Task: estimate the PET-MAD-S 1.6 (machine-learned potential) result for CsLiZrF6 in P312.
Answer: bulk modulus B_0 27 GPa

Task: estimate the GGA-PBEsol result for Al₂Co₃Si in P4/mmm.
Answer: second-order elastic constant C13 158.8 GPa, second-order elastic constant C33 277.6 GPa, second-order elastic constant C44 144.2 GPa, maximum site-projected spin moment 0.490 μB, Voigt-Reuss-Hill Poisson ratio ν_VRH 0.278 and longitudinal acoustic velocity (polycrystalline average) 7.278 km/s

Q: What does AM05 give for AlN₂Sc in Pmmn (+3% uniaxial strain along [100])?
A: The volume per atom is 10.0 Å³ per atom.

Q: What does r²SCAN give for Ti10CdIn in C2/m (-1% uniaxial strain along [100])?
A: The softest optical mode frequency at q = 0 (negative if unstable) is 75.43 cm⁻¹.

Q: What does optB88-vdW give for Au₂LiNaPb₂Te₄ in P2?
A: The electron effective mass m* is 0.25 m_0.

Task: estimate the r²SCAN result for In₂PdRh in P4/mmm.
Answer: heat of formation -0.53 eV atom⁻¹

Q: What does rVV10 give for Bi₃La₃SeTe₂Y₃ in Cm (remark: doubtful: it includes the strain energy of another functional's geometry)?
A: The energy of mixing ΔE_mix (reference states: LaYBiTe and LaYBiSe, both in space group R3m) is 6.526 meV atom⁻¹.

Q: What does PET-OMAD-S (machine-learned potential) give for C₂HfNb in Pmmn (remark: without LO-TO splitting)?
A: The ω_max(Γ) is 644 cm⁻¹.

Q: What does r²SCAN give for Ba2N in P4/nmm?
A: The density of states within about 0.2 eV of the Fermi energy is 0.521 states/eV per atom, the free-carrier plasma energy averaged over all directions is 2.314 eV, the ω_p (basal plane) is 2.783 eV, the c-axis Drude plasma frequency is 0.765 eV, the ρ × λ (directional average) is 41.68 10⁻¹⁶ Ω m² and the ab-plane ρ × λ is 28.85 10⁻¹⁶ Ω m².

Task: estimate the GGA-PBEsol result for BaGa₄O₈Sr in P3̄1m.
Answer: second-order elastic constant C33 145.4 GPa, second-order elastic constant C44 41.76 GPa, Voigt-Reuss-Hill Poisson ratio ν_VRH 0.330, longitudinal acoustic velocity (polycrystalline average) 5.363 km/s, polycrystalline shear wave velocity 2.700 km/s and elastic Debye temperature θ_D 370.0 K

Q: What does optB88-vdW give for VSi in Pnma?
A: The density of states within about 0.2 eV of the Fermi energy is 0.884 states/eV per atom.

Q: What does r²SCAN give for InAu2AsSe4 in P1?
A: The softest optical mode frequency at q = 0 (negative if unstable) is 28.15 cm⁻¹, the average high-frequency dielectric constant is 8.004 and the zero-frequency electronic refractive index (directional average) is 2.829.